Computed values

Compound	System	Functional	Remark	Polar displacement at the film center normalized to the bulk value (along the bulk polar direction) [%]	in-plane cation–anion polar displacement magnitude δ∥ at the film center [Å]	Polar shift of the cation sublattice against the anion sublattice at the slab center, toward the positive face [Å]
isolated slab with 5 metal-atom layers built from bulk ferroelectric Pca21 Hf₀.₅Zr₀.₅O₂ in the (111) orientation	polar axis c, Hf and Zr in alternate planes, in-plane lattice relaxed, with areas as cut, with 1 × (OH⁻ added on the positive face and H⁺ added on the negative face) per 45 Å² cell	r2SCAN+rVV10	not checked against measurements	108	0.252	0.185
isolated slab with 8 metal-atom layers built from bulk ferroelectric Pca21 ZrO₂ in the (101) orientation	polar c axis, 37 Å² surface cell with 3 H₂O adsorbed per face and 1 H⁺ moved from the P+ face to the P− face	r2SCAN+rVV10	not checked against measurements	109	0.216	0.231